DFT results

compound, space group, method, E_f [eV atom⁻¹], lab value
Ba1 Cd6 Mg2, R-3m, DFT (r2SCAN), -0.19, -
B32 NaTl, -, DFT (r2SCAN), -0.17, "formation enthalpy = -33.08 kJ/mol, or -0.1714 eV/atom (298 K)"
Li3CrH2O2, Cmmm, PBE0, -1.43, -
As1 Ni1 Y4, P2_1/m, DFT (r2SCAN), -0.65, -
C3H3N3Cl4, C2, r2SCAN+D4, -0.02, -
F6 Nb1 V1, P312, r2SCAN+U, -3.17, -
Ag2 K1 Nb1 S4, I-42m, r2SCAN+rVV10, -0.82, -
AlOCl, F-43m, DFT (PBE), -2.06, AlOCl (orthorhombic): formation enthalpy = -793.3 kJ/mol (298 K)